## PdCo2NiGe2 (P3m1)
SevenNet-0 (machine-learned potential) results
lowest zone-centre optic mode frequency (negative when imaginary): 70.17 1/cm

## Mn3FeSe4F4 (P3m1)
r2SCAN+rVV10 results
magnetization M: 1.35 μ_B/atom

## AlB2-type zirconium boride (P6/mmm), Zr-site Ru (Ru_Zr), 1 of 8 replaced
r2SCAN+SOC results
substitutional energy: 4.16 eV

## ScRuGa3 (Pm-3m), Ga-site Sn (Sn_Ga) (14-fold site), 1 of 18 replaced
HSE06 hybrid DFT results
density of states N(E) averaged over approximately E_F ± 0.4 eV: 0.263 states/eV per atom

## Hf2SnS4Se2 (Cm)
rev-vdW-DF2 results
theoretical maximum bandgap in the neighbourhood of the Fermi energy: 0.538 eV
theoretical occupied-unoccupied gap: 0.538 eV

## TiTaAlN (P-6m2), neutral vacant N site (Va_N), supercell of 32 atoms
r2SCAN meta-GGA results
average outward displacement of the defect's nearest neighbors: 0.009 angstrom
maximum atomic displacement in the host lattice: 0.036 angstrom

## Hf3Cu2Al7 (R-3m)
r2SCAN meta-GGA results
density of states N(E) averaged over approximately E_F ± 0.4 eV: 0.332 states/eV per atom

## Sr5Sn2, (001) surface slab, thickness ≈ 8 Å, Al substituted for the outermost Sn
HSE06 hybrid DFT results
remark: doubtful: this k-mesh is coarse for a metal
WF: 2.86 eV

## SrAu2ZnSn (I-4m2)
r2SCAN-L results
density of states N(E) averaged over approximately E_F ± 0.4 eV: 0.438 states/eV per atom

## RbCl3 (P-1)
HSE06 hybrid DFT results
theoretical maximum bandgap in the neighbourhood of the Fermi energy: 3.971 eV
theoretical occupied-unoccupied gap: 3.971 eV

## NbMo7 (P4/mmm)
DFT (PBEsol) results
density of states N(E) averaged over approximately E_F ± 0.4 eV: 0.543 states/eV per atom

## tantalum disilicide (TaSi2) (P3_212), Ta-site Y (Y_Ta), 1 of 9 replaced
r2SCAN meta-GGA results
lattice constant a: 4.823 angstrom
c-axis length: 6.640 angstrom
mean distance between the dopant and its 10 nearest neighbours: 2.793 angstrom
relative change in volume per atom: 3.057 %